First-principles data

| crystal | space group | method | result |
|---|---|---|---|
| orthorhombic zirconium indium carbide Zr$_4$InC$_2$ | Cmcm | r2SCAN, quasi-harmonic to first order | r2SCAN-calculated average linear thermal expansivity at room temperature 6.9 ×10⁻⁶ K⁻¹; mean α$_L$ (r²SCAN, 300–1000 K) 7.62 ×10⁻⁶ K⁻¹; average Grüneisen parameter at room temperature (r2SCAN) 1.47; α$_V$ B$_T$ (300 K, r²SCAN) 3.05 MPa/K |
| tetragonal tantalum molybdenum nitride TaMoN | P4/nmm | r2SCAN, quasi-harmonic to first order | r2SCAN-calculated average linear thermal expansivity at room temperature 5.2 ×10⁻⁶ K⁻¹; mean α$_L$ (r²SCAN, 300–1000 K) 6.05 ×10⁻⁶ K⁻¹; average Grüneisen parameter at room temperature (r2SCAN) 1.80; α$_V$ B$_T$ (300 K, r²SCAN) 4.95 MPa/K |
| LiAlSe2 | I-42d | r2SCAN+rVV10, quasi-harmonic to first order | r2SCAN-calculated average linear thermal expansivity at room temperature 10.1 ×10⁻⁶ K⁻¹; average Grüneisen parameter at room temperature (r2SCAN) 0.78; α$_V$ B$_T$ (300 K, r²SCAN) 1.24 MPa/K; coefficient of thermal expansion α$_a$ in the a direction at room temperature calculated with r2SCAN 18.8 ×10⁻⁶ K⁻¹; linear thermal expansion coefficient along the b axis at room temperature (r2SCAN) 18.8 ×10⁻⁶ K⁻¹; thermal expansion coefficient along the c axis at room temperature calculated with r2SCAN -7.3 ×10⁻⁶ K⁻¹ |
| orthorhombic magnesium rhodium phosphide MgRh$_2$P | Pnma | r2SCAN, quasi-harmonic to first order | r2SCAN-calculated average linear thermal expansivity at room temperature 11.5 ×10⁻⁶ K⁻¹; mean α$_L$ (r²SCAN, 300–1000 K) 12.4 ×10⁻⁶ K⁻¹; average Grüneisen parameter at room temperature (r2SCAN) 2.02; α$_V$ B$_T$ (300 K, r²SCAN) 5.30 MPa/K |
| Ti2Pt | I4/mmm | r2SCAN, quasi-harmonic to first order | r2SCAN-calculated average linear thermal expansivity at room temperature 10.0 ×10⁻⁶ K⁻¹; mean α$_L$ (r²SCAN, 300–1000 K) 10.5 ×10⁻⁶ K⁻¹; average Grüneisen parameter at room temperature (r2SCAN) 2.07; α$_V$ B$_T$ (300 K, r²SCAN) 5.09 MPa/K |
| Nd3Te4 | I4/mmm | r2SCAN, quasi-harmonic to first order | r2SCAN-calculated average linear thermal expansivity at room temperature 10.5 ×10⁻⁶ K⁻¹; mean α$_L$ (r²SCAN, 300–1000 K) 10.8 ×10⁻⁶ K⁻¹; average Grüneisen parameter at room temperature (r2SCAN) 1.318; α$_V$ B$_T$ (300 K, r²SCAN) 1.49 MPa/K |
| UMn | I213 | r2SCAN, quasi-harmonic to first order | r2SCAN-calculated average linear thermal expansivity at room temperature 13.92 ×10⁻⁶ K⁻¹; mean α$_L$ (r²SCAN, 300–1000 K) 13.9 ×10⁻⁶ K⁻¹; average Grüneisen parameter at room temperature (r2SCAN) 1.19; α$_V$ B$_T$ (300 K, r²SCAN) 2.84 MPa/K |
| orthorhombic Mn$_8$Sn$_5$ intermetallic | Pnma | r2SCAN, quasi-harmonic to first order | r2SCAN-calculated average linear thermal expansivity at room temperature 17.7 ×10⁻⁶ K⁻¹; mean α$_L$ (r²SCAN, 300–1000 K) 18.0 ×10⁻⁶ K⁻¹; average Grüneisen parameter at room temperature (r2SCAN) 1.53; α$_V$ B$_T$ (300 K, r²SCAN) 3.33 MPa/K |
| tetragonal Ca$_3$YZn$_4$ intermetallic | P4/mmm | r2SCAN, quasi-harmonic to first order | r2SCAN-calculated average linear thermal expansivity at room temperature 17.7 ×10⁻⁶ K⁻¹; mean α$_L$ (r²SCAN, 300–1000 K) 18.3 ×10⁻⁶ K⁻¹; average Grüneisen parameter at room temperature (r2SCAN) 1.28; α$_V$ B$_T$ (300 K, r²SCAN) 2.18 MPa/K |
| rhombohedral ordered Hf$_{0.375}$Zr$_{0.625}$N | R-3m | r2SCAN, quasi-harmonic to first order | r2SCAN-calculated average linear thermal expansivity at room temperature 6.8 ×10⁻⁶ K⁻¹; mean α$_L$ (r²SCAN, 300–1000 K) 8.0 ×10⁻⁶ K⁻¹; average Grüneisen parameter at room temperature (r2SCAN) 1.91; α$_V$ B$_T$ (300 K, r²SCAN) 5.34 MPa/K |
| tetragonal La$_2$Ni$_4$GeP$_3$ | P4mm | r2SCAN, quasi-harmonic to first order | r2SCAN-calculated average linear thermal expansivity at room temperature 20.2 ×10⁻⁶ K⁻¹; average Grüneisen parameter at room temperature (r2SCAN) 2.045; α$_V$ B$_T$ (300 K, r²SCAN) 4.99 MPa/K |
| chalcopyrite BeGeP$_2$ | - | r2SCAN, quasi-harmonic to first order | r2SCAN-calculated average linear thermal expansivity at room temperature 5.3 ×10⁻⁶ K⁻¹; mean α$_L$ (r²SCAN, 300–1000 K) 6.8 ×10⁻⁶ K⁻¹; average Grüneisen parameter at room temperature (r2SCAN) 0.75; α$_V$ B$_T$ (300 K, r²SCAN) 1.40 MPa/K |